{"compound": "bare Ag(111) substrate", "system": "ordered monolayer of the amine C12H27N (R-NH2 → RNH2*, R = dodecyl)", "method": "r2SCAN+rVV10 on rev-vdW-DF2 geometries", "remark": "not checked against measurements; a small difference, which magnifies errors; at one density or more, not every molecule is bonded to the surface", "reaction energy per added molecule (on going from 4.63 to 5.56 per nm², negative if favourable) [eV]": -2.1}
{"compound": "α-quartz GeO2", "system": "N_O-N_O associate, charge +1, C1 symmetry, local vibrational mode: the 3rd highest of 5, in a phonon gap", "method": "PBEsol at r2SCAN's lattice", "remark": "its lab check passed, but had no case like this", "harmonic wavenumber [cm-1]": 757}
{"compound": "LaF3(0001) slab", "system": "ligand transfer F* + SiFCl3 → Cl* + SiF2Cl2, which hands Cl to a top La atom (originally bonded to 9 F), in-plane supercell area: 1.33 nm2", "method": "transition-state theory on HSE06-D3(BJ)//r2SCAN+rVV10", "remark": "r2SCAN+rVV10 missed its lab check on barriers; a lower path may exist; other bonds change too", "log10 of the rate of crossing the barrier in s⁻¹ (from the gas at 1 Torr, per free site, 250 °C)": 4.4, "log10 of the rate of crossing the barrier in s⁻¹ (from the gas at 1 Torr, per free site, 350 °C)": 3.8, "log10 of the rate constant of crossing the barrier in s⁻¹ (from the adsorbed state, 150 °C)": 8.3, "log10 of the rate constant of crossing the barrier in s⁻¹ (from the adsorbed state, 250 °C)": 9.1, "log10 of the rate constant of crossing the barrier in s⁻¹ (from the adsorbed state, 350 °C)": 9.7}
{"compound": "the gas-phase silylation Nb(CH3O)5 + Si2H6 → Nb(CH3O)4(SiH3) + SiH3OCH3", "method": "ωB97M-V//ωB97X-D3(BJ)", "remark": "not checked against measurements", "Gibbs energy of reaction at 100 °C and 1 bar [kJ/mol]": 15.4, "Gibbs energy of reaction at 200 °C and 1 bar [kJ/mol]": 14.3, "Gibbs energy of reaction at 300 °C and 1 bar [kJ/mol]": 13.4, "Gibbs energy of reaction at 400 °C and 1 bar [kJ/mol]": 12.5}
{"compound": "ScAl7N8", "space_group": "Cm", "system": "Ce_Sc, ordered structure, atoms exchanged with the bulk elements", "method": "rev-vdW-DF2 with HSE06 band edges", "remark": "not checked against measurements", "formation energy with Fermi level in mid gap [eV]": 2.83, "most stable charge with Fermi level in mid gap [e]": 1}
{"compound": "interstitial H near the interface of SiO2 on Si(001) (model 2)", "system": "3.9 Å into the amorphous SiO2 from interface 1, bonded to 1 H at charge +1, bonded to 1 H at charge -1, Fermi level at the VBM of Si, against H2 molecules", "method": "HSE06", "remark": "one site in one model; its rebonding leaves an atom further out short of a bond; the defect moves or rebonds away from this site; not checked against measurements", "formation energy (charge +1) [eV]": -0.38, "formation energy (charge 0) [eV]": -0.15, "formation energy (charge -1) [eV]": 0.75}
{"compound": "gas-phase protolysis Mo((CH3)3CN)2(N(CH3)2)2 + H2O2 → Mo((CH3)3CN)2(N(CH3)2)(OOH) + HN(CH3)2", "method": "transition-state theory with Eckart tunneling on r2SCAN-D4//ωB97X-D3(BJ)", "remark": "the same calculation in ωB97M-V missed its lab check on rates; overstated, as the saddle lies below the reactants", "log10 of the rate constant in cm³ molecule⁻¹ s⁻¹ (100 °C, high-pressure limit)": -14.3, "log10 of the rate constant in cm³ molecule⁻¹ s⁻¹ (200 °C, high-pressure limit)": -14.7, "log10 of the rate constant in cm³ molecule⁻¹ s⁻¹ (300 °C, high-pressure limit)": -14.9, "log10 of the rate constant in cm³ molecule⁻¹ s⁻¹ (400 °C, high-pressure limit)": -15.0}
{"compound": "amorphous In-Zn-O with In:Zn = 1:2", "system": "Zn atom (bonded to 4 O; 3.75 Å from the defect) at an O vacancy holding one H (charge +1; as H on metal; the missing O was bonded to 3 In and 2 Zn; nearest metals Zn at 1.9 Å, In at 2.1 Å, In at 2.5 Å, In at 2.7 Å and Zn at 2.7 Å)", "method": "HSE06 on r2SCAN geometries", "remark": "such values missed their lab check; a learned potential made the glass", "quadrupole coupling C_Q of ⁶⁷Zn [MHz]": 23.2}
{"compound": "reaction Al(N(CH3)2)2(iPr-amd)* → Al(N(CH3)2)(iPr-amd)* + N(CH3)2* on Al/Cu-terminated η2-CuAl(001) (axes b < c < a)", "system": "iPr-amd: N,N'-diisopropylacetamidinate", "method": "rev-vdW-DF2", "Al-N distance in the transition state (breaking bond) [Å]": 2.71, "magnitude of the transition state's imaginary frequency (rigid slab) [cm-1]": 59, "net Bader charge on the adsorbate in the transition state [e]": -0.55, "zero-point correction to the forward barrier [eV]": -0.05}
{"compound": "HfB2", "space_group": "P6/mmm", "system": "O_i, ground-state configuration, O adjacent to 1 B", "method": "r2SCAN", "vibrational energy ħω of O in the fixed host (lowest of three modes) [meV]": 88, "vibrational energy ħω of O in the fixed host (middle of three modes) [meV]": 88, "vibrational energy ħω of O in the fixed host (highest of three modes) [meV]": 92}
{"compound": "the reaction Al(N(CH3)2)Br* → AlBr* + N(CH3)2* on Al-terminated D023-ZrAl3(110)", "method": "r2SCAN+rVV10//rev-vdW-DF2", "remark": "the same calculation in rev-vdW-DF2 missed its lab check", "activation barrier from the adsorbed reactant [eV]": 0.99}
{"compound": "TiSi", "space_group": "Pnma", "system": "interstitial I, most stable site, I taken from I2 gas", "method": "r2SCAN+rVV10 on rescaled r2SCAN geometries", "remark": "not checked against measurements; the lowest interstitial has a host atom off its site, which may take a high barrier to reach; in the undisturbed crystal it would dissolve less, bind to vacancies much more strongly and perhaps move faster; the small cell strains the interstitial, raising its energy", "solution energy (without zero-point energy) [eV]": 8.06, "solution energy (with zero-point energy from r2SCAN) [eV]": 8.08}
{"compound": "clean c-TaN(100) with a distorted structure", "system": "surface Ta atom (bonded to 5 N, and to Co of the adsorbate; 0.6 Å below the adsorbate-free surface's top heavy atom; one of 2 alike) beside intact adsorbed CoCp2, at a coverage of 0.65/nm²", "method": "PBEsol ΔSCF on r2SCAN+rVV10 geometries", "remark": "its lab check passed, but had no case like this; the thin slab distorts; the surface is metastable, as it has a lower form; partly dissociated, with a bond stretched by over 18%; the slab is probably too thin, so it may be 0.4 eV off; its calibration, in a metal, may not carry over", "core-level Ta 4f7/2 binding energy (from the Fermi level, calibrated to one measured line) [eV]": 23.67}
{"compound": "ZnInGaO4", "space_group": "R3m", "system": "Sn_Zn, ordered model, q = +2, n_def = 1×10²⁰ cm⁻³, without phonon-carrier scattering", "method": "HSE06 (partly with r2SCAN force constants) + T-matrix and Boltzmann transport", "remark": "the same calculation in r2SCAN missed its lab check on dopants that give free carriers; the defect's scattering is probably a little low; the real, disordered material conducts heat much less well", "mean phonon-defect scattering rate from the force-constant change alone (0.5 THz) [ns⁻¹]": 0.0077, "mean phonon-defect scattering rate from the force-constant change alone (1 THz) [ns⁻¹]": 0.16}
{"compound": "In at the (11-21)[1-100] symmetric tilt grain boundary of hcp Ru", "system": "A = 0.84 nm² per solute", "method": "PBEsol", "remark": "the same calculation in r2SCAN missed its lab check", "segregation energy from a substitutional site in bulk Ru (negative if bound) (most stable site) [eV]": -0.56}
{"compound": "reaction 27/2 ScSi(s) + Sc(acac)3(g) → 2 Sc2O3(s) + 21/2 ScH2(s) + 27/2 SiC(s) + 3/2 C(s)", "system": "acac: acetylacetonate", "method": "rev-vdW-DF2", "remark": "this method missed its lab check, putting depositions too far uphill", "electronic reaction energy [eV]": -24.90, "reaction free energy with each gas at 1 bar (200 °C) [eV]": -23.74, "reaction free energy with each gas at 1 bar (300 °C) [eV]": -23.03, "reaction free energy with each gas at 1 bar (400 °C) [eV]": -22.34}
{"compound": "wet-etch reaction in which aqueous H3PO4 cleaves the Si-O bond of SiF3-OPO(OH)2 (a molecular model of phosphosilicate glass)", "system": "3 extra explicit H2O, [etchant] = 1 M, associative pathway", "method": "PBE0-D3(BJ)/SMD//B3LYP-D4", "remark": "this method missed its lab check", "Gibbs energy barrier at 25 °C (largest rise from the reactants or any minimum reached first, even off the path) [kJ/mol]": 36.0, "log10 of the Eyring rate per bond in s⁻¹ (25 °C, 1 mol/L of etchant)": 6.5}
{"compound": "amorphous Ta2O5 with a surface OH density of 4.7 nm⁻²", "system": "surface O atom (bonded to 2 H and Ta; donating an H bond to O; 2.3 Å below the adsorbate-free surface's top heavy atom) beside the adsorbed product of the step O-Zr(C5H5)(NMe2)2* + H2O → O-Zr(C5H5)(NMe2)(OH)* + HNMe2 (earlier: ZrCp(NMe2)3 binds at O-H and loses NMe2 as HNMe2), at a coverage of 0.79/nm²", "method": "r2SCAN on r2SCAN+rVV10 geometries", "remark": "one small patch, and a learned potential made the glass; the surface is metastable, as it has a lower form; the product may have lower forms", "Bader charge of O (ground state) [e]": -1.29, "Bader charge of O (with the core hole, counting its charge) [e]": -0.83}
{"compound": "single-layer WSe2 nanosheet", "system": "one impact of a neutral 25 eV H atom, θ = 0°, impact parameters 0.51 Å to the topmost Se and 1.48 Å to W 1.7 Å below the top, T = 0 K, depth z positive into the slab from the highest host atom, z < 0 above it", "method": "r2SCAN molecular dynamics", "remark": "the pseudopotentials make the closest collision's repulsion too low; one trajectory, not a mean", "gain in potential energy (at 6.2 fs) [eV]": 0.63, "gain in potential energy (at 7.4 fs) [eV]": 18.95, "gain in potential energy (at 7.7 fs) [eV]": 23.42, "gain in potential energy (at 8.9 fs) [eV]": 1.04, "gain in potential energy (at 10.8 fs) [eV]": 0.03, "gain in potential energy (at 13.6 fs) [eV]": 0.05}
{"compound": "decomposition of surface-bound Pt(CH3C(O)CHC(CH2)O)(acac) to adsorbed platinum mono(acetylacetonate) and adsorbed CH3C(O)CHC(CH2)O on the platinum (111) surface", "system": "acac: acetylacetonate", "method": "r2SCAN+rVV10//rev-vdW-DF2", "remark": "this method puts whole depositions too far uphill", "reaction energy (each species adsorbed separately) [eV]": 0.66}
{"compound": "baddeleyite-type HfO2", "system": "Sn_Hf-Cu_i associate, charge +2, spin 1/2, about C1 symmetry, nucleus: O with 1 Cu at 1.91 Å, 2 Hf at 2.15 to 2.21 Å and 1 Sn at 2.17 Å, 1.91 Å from the atom with the most spin", "method": "r2SCAN on HSE06 geometries", "net spin on the atom (in its Voronoi cell) [electrons]": 0.105}
{"compound": "CuAl2", "space_group": "I4/mcm", "system": "C16 phase, under uniaxial tensile stress along [110]", "method": "r2SCAN", "remark": "the structure may change to another form before the highest stress; past the first instability in r2SCAN", "distance between the Al-Al neighbours that the load stretches most (at 15% tensile strain) [Å]": 3.120, "distance between the Al-Al neighbours that the load stretches most (at 17.5% tensile strain) [Å]": 3.174, "distance between the Al-Al neighbours that the load stretches most (at 20% tensile strain) [Å]": 3.249, "distance between the Al-Al neighbours that the load stretches most (at 22.5% tensile strain) [Å]": 3.315, "distance between the Al-Al neighbours that the load stretches most (at 25% tensile strain) [Å]": 3.357, "distance between the Al-Al neighbours that the load stretches most (at 26.2% tensile strain) [Å]": 3.390}
{"compound": "lone Os adatom on the H-terminated diamond(111) surface, one H per top-layer C atom", "method": "r2SCAN+rVV10", "distance to the nearest H atom (at the easiest hop's saddle) [Å]": 1.61, "height above the clean surface's outermost atom (at the easiest hop's saddle) [Å]": 0.71, "Bader charge (at the easiest hop's saddle) [e]": 0.42, "magnitude of its Hirshfeld spin moment (at the easiest hop's saddle) [μB]": 0.07}
{"compound": "Si-I", "system": "Au_Si-Cr_i associate, ground-state structure at each charge state q", "method": "DD-r2SCAN", "lowest principal value of the elastic dipole (positive if it expands the crystal) (charge -1, Fermi level at the valence band top) [eV]": 1.7, "middle principal value of the elastic dipole (positive if it expands the crystal) (charge -1, Fermi level at the valence band top) [eV]": 7.0, "highest principal value of the elastic dipole (positive if it expands the crystal) (charge -1, Fermi level at the valence band top) [eV]": 9.5}
{"compound": "Zn at the Mo/TiN coincidence phase boundary, (110) plane of Mo against the Ti-terminated (111) plane of TiN", "system": "one solute per 0.98 nm² of interface, lattice-matched at 14:13 surface cells with a 0.8° twist, mismatch strain of 0.2% and -2.7% taken up by TiN", "method": "r2SCAN", "remark": "this method missed its lab check; an idealized interface, with no sites tried inside the TiN", "Rice-Wang change in the work of separation per solute atom (negative if embrittling) (solute on the Mo fracture surface) [eV]": -0.68, "change in the work of separation per area (solute on the Mo fracture surface) [J/m²]": -0.11}
{"compound": "amorphous In-Ga oxide (In:Ga = 1:1)", "system": "O atom (bonded to 1 In and 2 Ga; to 2 In and 2 Ga without the defect; 3.89 Å from the defect) at an O vacancy (charge +2; the missing O was bonded to 3 Ga; nearest metals Ga at 2.2 Å, Ga at 2.2 Å, Ga at 2.8 Å, Ga at 2.9 Å and Ga at 3.5 Å)", "method": "LAK on r2SCAN geometries", "remark": "such values missed their lab check; a learned potential made the glass", "quadrupole coupling C_Q of ¹⁷O [MHz]": 3.53}
{"compound": "ZrSiO4", "space_group": "I41/amd", "system": "La_Zr-H_i associate, charge -1, spin 1/2, about C1 symmetry, nucleus: O with 1 Si at 1.61 Å and 2 Zr at 2.18 to 2.21 Å, 2.21 Å from the atom with the most spin", "method": "PBEsol on HSE06 geometries", "remark": "this charge is never the stable one", "isotropic ¹⁷O hyperfine coupling a [MHz]": 5.81, "axial ¹⁷O hyperfine coupling b (A∥ = a + 2b) [MHz]": -1.06, "quadrupole coupling eQVzz/h of ¹⁷O [MHz]": -2.41, "net spin on the atom (in its Voronoi cell) [electrons]": 0.035}
{"compound": "amorphous In-Zn-O with In:Zn = 1:5", "system": "Zn atom (bonded to 5 O at 1.94 to 2.21 Å), defect-free, melt-quenched sample 4", "method": "LAK on r2SCAN geometries", "remark": "such values missed their lab check; a learned potential made the glass", "quadrupole coupling C_Q of ⁶⁷Zn [MHz]": -18.7}
{"compound": "corundum-type Ga2O3", "system": "Be_Ga", "method": "r2SCAN", "distance from the Be atom to its nearest neighbour, O (charge +3) [Å]": 1.54, "displacement of the Be atom from the lattice site (charge +3) [Å]": 0.85, "distance from the Be atom to its nearest neighbour, O (charge +2) [Å]": 1.61, "displacement of the Be atom from the lattice site (charge +2) [Å]": 0.58, "distance from the Be atom to its nearest neighbour, O (charge +1) [Å]": 1.62, "displacement of the Be atom from the lattice site (charge +1) [Å]": 0.52}
{"compound": "h-BN", "space_group": "P63/mmc", "system": "C on B's site next to Mg on B's site, at the measured lattice, charge -1, spin 1/2, about C1 symmetry, nucleus: Mg with 4 N at 1.88 to 2.23 Å, part of the defect, 2.75 Å from the atom with the most spin", "method": "HSE06", "remark": "this charge is never the stable one", "quadrupole coupling eQVzz/h of ²⁵Mg [MHz]": 9.08, "field-gradient asymmetry η": 0.64, "net spin on the atom (in its Voronoi cell) [electrons]": 0.023, "net s spin on the atom (in its PAW sphere) [electrons]": 0.003, "net p spin on the atom (in its PAW sphere) [electrons]": 0.004, "net d spin on the atom (in its PAW sphere) [electrons]": 0.001}
{"compound": "bixbyite Y2O3", "system": "K_i, in the energetically most favorable arrangement on its migration route", "method": "PBEsol", "remark": "not checked against measurements", "lowest principal value of the elastic dipole (positive if it expands the crystal) (charge +1, Fermi level at the valence band top) [eV]": 12.1, "middle principal value of the elastic dipole (positive if it expands the crystal) (charge +1, Fermi level at the valence band top) [eV]": 12.7, "highest principal value of the elastic dipole (positive if it expands the crystal) (charge +1, Fermi level at the valence band top) [eV]": 12.7}
{"compound": "reaction CO* → C* + O* on Al/Co-terminated CoAl(110) precovered with 6.6 AlCl per nm²", "system": "periodic surface cell of 0.91 square nanometres", "method": "optB88-vdW//rev-vdW-DF2", "remark": "not checked against measurements", "reaction energy (each species adsorbed separately) [eV]": 0.50}